{"compound": "Ti4GaC2Se(11-20)", "space_group": "P-6m2, no. 187", "system": "6.3 Å film", "method": "r2SCAN+D3(BJ)-ATM", "γ_surf [J m-2]": 2.38}
{"compound": "In2AlAs2Sb(100)", "space_group": "I-4m2, no. 119", "system": "6.5 Å film", "method": "HSE", "γ_surf [J m-2]": 0.58}
{"compound": "Fe2PtPdNi2(110)", "space_group": "P4/mmm, no. 123", "system": "5.6 Å film", "method": "r²SCAN", "γ_surf [J m-2]": 2.06}
{"compound": "GdCd3(0001)", "space_group": "P63/mmc, no. 194", "system": "4.9 Å film", "method": "HSE", "remark": "doubtful: it includes the strain energy of another functional's geometry", "γ_surf [J m-2]": 0.77}
{"compound": "Cs2SnBr4I2(100)", "space_group": "I4/mmm, no. 139", "system": "11.9 Å film", "method": "r²SCAN", "γ_surf [J m-2]": 0.10}
{"compound": "Mn6Co5Ni(001)", "space_group": "Immm, no. 71", "system": "18.0 Å film", "method": "SevenNet-0 (machine-learned potential)", "γ_surf [J m-2]": 1.34}
{"compound": "IrCo4Al5(110)", "space_group": "P4/mmm, no. 123", "system": "6.1 Å film", "method": "r²SCAN", "γ_surf [J m-2]": 2.40}
{"compound": "Sc4ZrAg(101)", "space_group": "P4/mmm, no. 123", "system": "9.3 Å film", "method": "HSEsol", "remark": "doubtful: it includes the strain energy of another functional's geometry", "γ_surf [J m-2]": 1.53}
{"compound": "Ti4AuZn(110)", "space_group": "P4/mmm, no. 123", "system": "6.4 Å film", "method": "HSE", "remark": "doubtful: it includes the strain energy of another functional's geometry", "γ_surf [J m-2]": 2.19}
{"compound": "Mg2Pt(101)", "space_group": "I4/mcm, no. 140", "system": "6.3 Å film", "method": "HSE", "remark": "doubtful: it includes the strain energy of another functional's geometry", "γ_surf [J m-2]": 1.18}
{"compound": "NbRhAl2", "space_group": "P4/mmm", "system": "(110) surface, 10.4 Å film", "method": "HSE", "remark": "doubtful: it includes the strain energy of another functional's geometry", "γ_surf [J m-2]": 2.07}
{"compound": "Mg2Pb2Se3Te(010)", "space_group": "P1, no. 1", "system": "4.2 Å film", "method": "r²SCAN", "γ_surf [J m-2]": 0.24}
{"compound": "In4GaAs5", "space_group": "I-4", "system": "(100) surface, 4.7 Å film", "method": "PBEsol+D3", "remark": "doubtful: it includes the strain energy of another functional's geometry", "γ_surf [J m-2]": 1.01}
{"compound": "CrCo5(010)", "space_group": "Amm2, no. 38", "system": "3.7 Å film", "method": "r²SCAN", "remark": "doubtful: it includes the strain energy of another functional's geometry", "γ_surf [J m-2]": 2.79}
{"compound": "SrBe2PAs", "space_group": "I4mm", "system": "(100) surface, 7.4 Å film", "method": "SevenNet-l3i5 (machine-learned potential)", "remark": "doubtful: the cells may differ in a second way, such as a distortion that only some of them made, so their differences needn't come from the stated change", "γ_surf [J m-2]": 0.51}
{"compound": "Mg2ZnO3(010)", "space_group": "Ama2, no. 40", "system": "11.9 Å film", "method": "rigid-ion Morse (force field)", "γ_surf [J m-2]": 0.84}
{"compound": "TiSiC2(110)", "space_group": "Pmc21, no. 26", "system": "11.4 Å film", "method": "GGA-PBEsol", "γ_surf [J m-2]": 1.99}
{"compound": "LiSrP(11-20)", "space_group": "P63/mmc, no. 194", "system": "8.7 Å film", "method": "AM05", "remark": "doubtful: it includes the strain energy of another functional's geometry", "γ_surf [J m-2]": 0.91}
{"compound": "Ru5Pt4", "space_group": "I4/mmm", "system": "(001) surface, 5.7 Å film", "method": "DFT-LDA", "remark": "doubtful: it includes the strain energy of another functional's geometry", "γ_surf [J m-2]": 3.37}
{"compound": "HfTiMoPd(110)", "space_group": "P4mm, no. 99", "system": "9.1 Å film", "method": "HSE", "remark": "doubtful: it includes the strain energy of another functional's geometry", "γ_surf [J m-2]": 2.17}
{"compound": "MgZn2(001)", "space_group": "C2/c, no. 15", "system": "12.1 Å film", "method": "GGA-PBEsol", "γ_surf [J m-2]": 0.58}
{"compound": "Au3Sb2", "space_group": "R-3m", "system": "(11-20) surface, 7.9 Å film", "method": "DFT-LDA", "remark": "doubtful: it includes the strain energy of another functional's geometry", "γ_surf [J m-2]": 0.93}
{"compound": "RhAg3Zn4(110)", "space_group": "P4/mmm, no. 123", "system": "10.8 Å film", "method": "HSE", "remark": "doubtful: it includes the strain energy of another functional's geometry", "γ_surf [J m-2]": 1.14}
{"compound": "Ag3Al(001)", "space_group": "C2/c, no. 15", "system": "9.4 Å film", "method": "MACE-MPA-0 (machine-learned potential)", "γ_surf [J m-2]": 0.73}